Computed values

When H2O adsorbed on a full inhibitor layer of bis(dimethylamino)dimethylsilane (bound by SiMe2(NMe2)2 + H* → SiC4H12N* + C2H7N; 0.7 per nm²) on SiOCH, modeled as methylated amorphous SiO2 with 2.8 Si-CH3 and 1.4 OH per nm² (1.45 nm² cell) is calculated with ωB97M-V//r²SCAN+rVV10 (remark: r2SCAN+rVV10 missed its lab check on layers' densities and losses; one patch of a glass that a learned potential made; the slab may have a lower form), the molecular adsorption energy (negative if bound) is -0.31 eV.